Calculated properties

Calculations on (111) cleavage with Pb replacing Rh atoms at the fracture plane in elemental rhodium in Fm$\bar{3}$m, cubic (1 Pb per 4 primitive in-plane unit cells (planar density 4.0 × 10¹⁴ cm⁻²), electrically neutral cell, fracture plane between layers initially 2.19 Å apart) with RPBE on rescaled r2SCAN geometries (remark: the same calculation in r2SCAN missed its lab check; may be of another magnetic state) yield an E$_{seg}$ per Pb atom (bulk → relaxed cleavage surface, negative values weaken cohesion) of -2.13 eV and a relative shift of the relaxed separation work from the pure-crystal value of -36.3 %.